We ran HSE06 on r2SCAN geometries on an O atom (bonded to 1 In and 2 Zn; 3.30 Å from the defect) at an O vacancy holding two H (charge +2; as one H on metal and a hydroxyl; the missing O was bonded to 4 In; nearest metals In at 2.3 Å, In at 2.3 Å, In at 2.3 Å, In at 2.6 Å and Ga at 3.6 Å) in underdense amorphous InGaZnO₄ of density 5.53 g/cm³ (remark: such values missed their lab check; a learned potential made the glass) and found that its ¹⁷O C_Q is 4.62 MHz.